Calculated properties

HSEsol gives a (110) slab of Rh-Ni compound Rh3Ni [Pmmm] (8.6-Å-thick slab) a work function φ of 5.17 eV.
r2SCAN meta-GGA predicts that a (001) slab of Ti3VC3 (titanium vanadium carbide) [Cmcm] (10.8-Å-thick slab) has a work function φ of 4.01 eV.
HSE12s gives a (110) slab of Ta-Rh-In compound Ta4Rh5In [P4/mmm] (4.1-Å-thick slab) a work function φ of 4.25 eV.
r2SCAN+SOC gives a (001) slab of Ge1 S2 Sc3 [Immm] (5.6-Å-thick slab) a work function φ of 2.71 eV.
r2SCAN meta-GGA gives the (10-10) surface of Ti2Si [P63/mmc] (3.8 Å film) a work function φ of 4.01 eV.
GGA-PBEsol predicts that a (11-20) slab of Ta-W-Mo compound Ta3W3Mo [R3m] (6.8-Å-thick slab) has a work function φ of 4.83 eV.
HSE12 gives a (100) slab of Ag-Sn compound Ag5Sn [Cmmm] (8.4-Å-thick slab) a work function φ of 4.24 eV.
HISS predicts that a (110) slab of Sb1 Sc1 Se1 [P4/nmm] (8.0-Å-thick slab) (remark: doubtful) has a work function φ of 3.83 eV.